Simulation summary

Calculations on BaLaCoO<sub>4</sub> (P2<sub>1</sub>2<sub>1</sub>2<sub>1</sub>) with r2SCAN+U shifted to the HSE06 gap yield an absorption threshold for vertical transitions at α = 1 μm⁻¹ of 3.22 eV, a computed E<sub>onset</sub> − E<sub>g</sub> of 0.05 eV, an absorption threshold for vertical transitions at α = 10 μm⁻¹ of 3.90 eV, an optical absorption coefficient for vertical transitions at a wavelength of 589 nm of 0.00 per μm and a theoretical maximum power conversion efficiency of a 0.5 μm thick solar cell from direct absorption of 2.6 %.
With r2SCAN+rVV10 shifted to the HSE06 gap, we obtain for C<sub>2</sub>H<sub>4</sub>N<sub>6</sub>O (Pnn2) an absorption threshold for vertical transitions at α = 1 μm⁻¹ of 5.43 eV, a computed E<sub>onset</sub> − E<sub>g</sub> of 0.49 eV, an absorption threshold for vertical transitions at α = 10 μm⁻¹ of 5.48 eV, an optical absorption coefficient for vertical transitions at a wavelength of 589 nm of 0.00 per μm and a theoretical maximum power conversion efficiency of a 0.5 μm thick solar cell from direct absorption of 0.0 %.
With r2SCAN+rVV10 shifted to the HSE06 gap, we obtain for C<sub>2</sub>H<sub>4</sub>LiO<sub>5</sub>P (P2<sub>1</sub>/c) an absorption threshold for vertical transitions at α = 1 μm⁻¹ of 7.10 eV, a computed E<sub>onset</sub> − E<sub>g</sub> of 0.07 eV, an absorption threshold for vertical transitions at α = 10 μm⁻¹ of 7.17 eV, an optical absorption coefficient for vertical transitions at a wavelength of 589 nm of 0.00 per μm and a theoretical maximum power conversion efficiency of a 0.5 μm thick solar cell from direct absorption of 0.0 %.
With r2SCAN+rVV10 shifted to the HSE06 gap, we obtain for ScHBrCl (P-6m2) an absorption threshold for vertical transitions at α = 1 μm⁻¹ of 3.67 eV, a computed E<sub>onset</sub> − E<sub>g</sub> of 0.01 eV, an absorption threshold for vertical transitions at α = 10 μm⁻¹ of 4.09 eV, an optical absorption coefficient for vertical transitions at a wavelength of 589 nm of 0.00 per μm and a theoretical maximum power conversion efficiency of a 0.5 μm thick solar cell from direct absorption of 0.5 %.
Calculations on Rb<sub>2</sub>Si<sub>4</sub>O<sub>9</sub> (P6<sub>3</sub>/m) with r2SCAN shifted to the HSE06 gap yield an absorption threshold for vertical transitions at α = 1 μm⁻¹ of 7.94 eV, a computed E<sub>onset</sub> − E<sub>g</sub> of 1.28 eV, an absorption threshold for vertical transitions at α = 10 μm⁻¹ of 8.96 eV, an optical absorption coefficient for vertical transitions at a wavelength of 589 nm of 0.00 per μm and a theoretical maximum power conversion efficiency of a 0.5 μm thick solar cell from direct absorption of 0.0 %.
Calculations on wilhelmkleinite (ZnFe<sub>2</sub>(AsO<sub>4</sub>)<sub>2</sub>(OH)<sub>2</sub>) with r2SCAN+U shifted to the HSE06 gap yield an absorption threshold for vertical transitions at α = 1 μm⁻¹ of 4.19 eV, a computed E<sub>onset</sub> − E<sub>g</sub> of 0.04 eV, an absorption threshold for vertical transitions at α = 10 μm⁻¹ of 4.29 eV, an optical absorption coefficient for vertical transitions at a wavelength of 589 nm of 0.00 per μm and a theoretical maximum power conversion efficiency of a 0.5 μm thick solar cell from direct absorption of 0.0 %.
Calculations on Bi<sub>2</sub>NiSnO<sub>6</sub> (P2<sub>1</sub>/c) with r2SCAN+U shifted to the HSE06 gap yield an absorption threshold for vertical transitions at α = 1 μm⁻¹ of 4.00 eV, a computed E<sub>onset</sub> − E<sub>g</sub> of 0.20 eV, an absorption threshold for vertical transitions at α = 10 μm⁻¹ of 4.17 eV, an optical absorption coefficient for vertical transitions at a wavelength of 589 nm of 0.00 per μm and a theoretical maximum power conversion efficiency of a 0.5 μm thick solar cell from direct absorption of 0.0 %.
Calculations on Cs2NaCrH6 (P-3m1) with r2SCAN shifted to the HSE06 gap yield an absorption threshold for vertical transitions at α = 1 μm⁻¹ of 5.31 eV, a computed E<sub>onset</sub> − E<sub>g</sub> of 0.49 eV, an absorption threshold for vertical transitions at α = 10 μm⁻¹ of 5.87 eV, an optical absorption coefficient for vertical transitions at a wavelength of 589 nm of 0.00 per μm and a theoretical maximum power conversion efficiency of a 0.5 μm thick solar cell from direct absorption of 0.0 %.
With r2SCAN shifted to the HSE06 gap, we obtain for AcInO<sub>3</sub> (Pnma) an absorption threshold for vertical transitions at α = 1 μm⁻¹ of 4.34 eV, a computed E<sub>onset</sub> − E<sub>g</sub> of 0.43 eV, an absorption threshold for vertical transitions at α = 10 μm⁻¹ of 4.92 eV, an optical absorption coefficient for vertical transitions at a wavelength of 589 nm of 0.00 per μm and a theoretical maximum power conversion efficiency of a 0.5 μm thick solar cell from direct absorption of 0.0 %.
With r2SCAN shifted to the HSE06 gap, we obtain for Na2TiGeO5 (P4/nmm) an absorption threshold for vertical transitions at α = 1 μm⁻¹ of 5.72 eV, a computed E<sub>onset</sub> − E<sub>g</sub> of 0.39 eV, an absorption threshold for vertical transitions at α = 10 μm⁻¹ of 6.17 eV, an optical absorption coefficient for vertical transitions at a wavelength of 589 nm of 0.00 per μm and a theoretical maximum power conversion efficiency of a 0.5 μm thick solar cell from direct absorption of 0.0 %.
With r2SCAN shifted to the HSE06 gap, we obtain for CsRb<sub>2</sub>CdH<sub>5</sub> (I4/mcm) an absorption threshold for vertical transitions at α = 1 μm⁻¹ of 3.93 eV, a computed E<sub>onset</sub> − E<sub>g</sub> of 0.14 eV, an absorption threshold for vertical transitions at α = 10 μm⁻¹ of 5.01 eV, an optical absorption coefficient for vertical transitions at a wavelength of 589 nm of 0.00 per μm and a theoretical maximum power conversion efficiency of a 0.5 μm thick solar cell from direct absorption of 0.1 %.
Calculations on RbC<sub>2</sub>O<sub>2</sub> (C2/m) with r2SCAN shifted to the HSE06 gap yield an absorption threshold for vertical transitions at α = 1 μm⁻¹ of 4.49 eV, a computed E<sub>onset</sub> − E<sub>g</sub> of 0.29 eV, an absorption threshold for vertical transitions at α = 10 μm⁻¹ of 4.83 eV, an optical absorption coefficient for vertical transitions at a wavelength of 589 nm of 0.00 per μm and a theoretical maximum power conversion efficiency of a 0.5 μm thick solar cell from direct absorption of 0.0 %.